Computed values

crystal; space group; system; theory; remark; energy of formation [eV/atom]; observed
HfTiC2; Pmmn; -; DFT (PBEsol); doubtful: it includes the strain energy of another functional's geometry; -0.96; -
Ni3In2Bi2; C2/m; -; SevenNet-0 (machine-learned potential); -; -0.08; -
Zn2SnGeO6; R3; -; PBE+D3(BJ); doubtful: it includes the strain energy of another functional's geometry; -1.59; -
cubic K3Bi; Fm-3m; -; DFT-LDA; -; -0.45; K3Bi (P63/mmc): formation enthalpy = -226.5 kJ/mol
HfTiTaNbB8; Pmmm; -; DFT (PBE); doubtful: it includes the strain energy of another functional's geometry; -0.86; -
Sn3CGe2; P3m1; -; DFT (PBEsol); -; 0.49; -
CdSbS2Cl; Pnma; -; DFT (PBE); -; -0.58; -
B1 ZnO; -; -; PBE+D3(BJ); doubtful: it includes the strain energy of another functional's geometry; -1.34; ZnO (hexagonal, P63mc): formation enthalpy = -350.5 kJ/mol (298 K)
WMo2Re2S10; Cm; -; PBE+D3(BJ); -; -0.78; -
Si5C2Ge3; I-4m2; -; DFT (PBE); -; 0.31; -
Co3Pt2Cu3; P-4m2; -; DFT (PBEsol); -; 0.00; -
Sc3SbTe6; -; sheet; PET-OMAD-S (machine-learned potential); -; -0.91; -
Pt2NiCd; C2/m; -; PET-OMat-S (machine-learned potential); -; -0.12; -
Ta2NbC3; I4/mmm; -; PET-OMAD-S (machine-learned potential); -; -0.67; -
PtCu; C2/m; -; PET-MAD-S 1.6 (machine-learned potential); -; -0.13; -
FeB-type YNi; Pnma; -; SevenNet-0 (machine-learned potential); -; -0.45; -